Calculated properties

An O atom (bonded to O) of intact adsorbed O3 on fluorinated (-111) surface of monoclinic HfO<sub>2</sub> with 18.3 F atoms per nm² (at a coverage of 0.76/nm²) was studied in r2SCAN ΔSCF on r2SCAN+rVV10 geometries (remark: not checked against measurements; the surface is metastable, as it has a lower form), where its initial-state part of the O 1s shift (relative to O bonded to O in gaseous O3) equals 1.81 eV.
An S atom (in C2H5S; bonded to C, and to 4 Ti of the surface) of reacted EtSH (split into C2H5S (on Ti) and H (on Ti)) on bare Ti(0001) (coverage 0.84 per nm²) was studied in RPBE ΔSCF on r2SCAN+rVV10 geometries (remark: its lab check passed, but had no case like this; other products may be lower), where its core-level S 2p3/2 binding energy (from the Fermi level, calibrated to one measured line) equals 162.73 eV.
Within rev-vdW-DF2, atomic H on Al-terminated RuAl(100) with 13.6 H per nm² preadsorbed (surface cell area 1.61 nm²) is found to have a net Bader charge on the adsorbate of -0.68 e, a work function change on adsorption of 0.24 eV and a highest harmonic wavenumber of the adsorbate of 1836 cm-1.
Within r2SCAN with half a core hole, an O atom (neighbours Ga at 1.85 Å (which has 4 O), Zn at 2.01 Å (4 O), In at 2.13 Å (6 O), Zn at 2.28 Å (4 O)) in amorphous 1:4:1 indium-gallium-zinc oxide (pristine, quenched model 1, 1 eV broadening, energies calibrated against the measured ZnO peak) (remark: such values missed their lab check; a learned potential made the glass) is found to have an onset of the O K-edge absorption (where the cross-section reaches 0.25 Mb) of 532.20 eV, a centroid of the O K-edge absorption (over 528 to 548 eV) of 538.95 eV, a peak energy of the O K-edge absorption (1st of 4 peaks) of 534.6 eV, a peak energy of the O K-edge absorption (2nd of 4 peaks) of 536.1 eV, a peak energy of the O K-edge absorption (3rd of 4 peaks) of 540.0 eV and a peak energy of the O K-edge absorption (4th of 4 peaks) of 543.7 eV.
Within DD-r2SCAN, an interstitial iron atom (Fe<sub>i</sub>) in β-Si<sub>3</sub>N<sub>4</sub> (space group P6<sub>3</sub>/m) (minimum-energy configuration at every charge state) (remark: not checked against measurements) is found to have a transition level above valence band (+2/+1) of 2.09 eV, a pressure coefficient of the transition level's height above the valence band (+2/+1) of -2 meV/GPa and a pressure coefficient of the transition level's depth below the conduction band (+2/+1) of 17 meV/GPa.
Within PBEsol on HSE06 geometries, Al on Hf's site next to W on Hf's site in HfZrO4 (space group Pc) (polar orthorhombic phase, Hf and Zr in alternate (001) planes, charge -1, spin 1, about C1 symmetry, nucleus: Zr with 7 O at 2.02 to 2.34 Å, 3.41 Å from the atom with the most spin) (remark: hardly checked against measurements for such a metal; the isotropic part is numerically unsure by about 3 MHz; the isotropic part lacks core polarization) is found to have an isotropic ⁹¹Zr hyperfine coupling a of -6.50 MHz.
The band of the O-H stretch of hydrogen-bonded OH bonded to Si (one mode per cell) at the reacting site after the step O-Si(SiCl3)Cl2* + H2O → O-Si(SiCl3)Cl(OH)* + HCl (earlier: Si2Cl6 binds at O-H and loses Cl as HCl; SiCl3 = trichlorosilyl) on amorphous InGaZnO<sub>4</sub> with a surface OH density of 6.9 nm⁻² (cell area 1.2 nm²) was studied in rev-vdW-DF2 (remark: not checked against measurements; one small patch, and a learned potential made the glass; the product may have lower forms), where its infrared intensity (per cell, field normal to the surface) equals 190 km/mol.
a wurtzite Al<sub>0.86</sub>B<sub>0.14</sub>N(0001) film sandwiched between Ti-terminated TiN(111) electrodes under short-circuit conditions (8-cation-layer film, minority cations ordered in zigzag chains, rocksalt TiN electrodes strained to the film lattice, monodomain) was studied in RPBE on r2SCAN+rVV10 geometries (remark: the same calculation in HSE06 missed its lab check; an interface reacted), where its electron barrier (interface that the polarization points away from) equals 1.56 eV, its electron barrier (interface that the polarization points toward) equals 1.99 eV, its hole barrier (interface that the polarization points away from) equals 2.99 eV and its hole barrier (interface that the polarization points toward) equals 2.56 eV.
the reaction SiHCl3* → SiHCl2* + Cl* on Si-terminated tetragonal WSi2(112) precovered with 14.5 Si per nm² (1.24 nm² cell) was studied in harmonic transition-state theory on rev-vdW-DF2 (remark: this method missed its lab check on clean surfaces' barriers; an adsorbed state may be short-lived; the search may have missed a lower arrangement of the layer; the saddle is mainly another motion than the bond's breaking), where its log10 of the forward rate constant in s⁻¹ (200 °C) equals 8.2, its log10 of the forward rate constant in s⁻¹ (300 °C) equals 8.9 and its log10 of the forward rate constant in s⁻¹ (400 °C) equals 9.4.
Within HSE06 (relaxed in HSE06), an O vacancy holding one H in amorphous In2O3 (in cells of 150 atoms) (Fermi level at the conduction band minimum, against ½O2 and ½H2) (remark: a learned potential made the glass; not checked against measurements) is found to have a standard deviation over sites of the formation energy (charge +1) of 0.28 eV.
Sc at the Σ13(431)[-111] symmetric tilt GB in bcc Mo (replacing Mo, 3.95 solute atoms per nm²) was studied in LAK + Landauer transport (remark: the same calculation in r2SCAN missed its lab check on pure metals' clean boundaries; may not be converged), where its specific resistance added to the clean boundary's equals 0.118 fΩ m², its specific resistance equals 0.981 fΩ m², its mean electron reflection probability equals 52.8 % and its Landauer conductance per area equals 0.5378 ×10¹⁵ S/m².
Within binary-encounter-Bethe (BEB) theory on Hartree-Fock orbitals with an ωB97M-V threshold, gaseous InH2(AsH3) (name: (arsine)dihydridoindium) (remark: this method missed its lab check) is found to have a peak total electron-impact ionization cross section of 10.4 Å².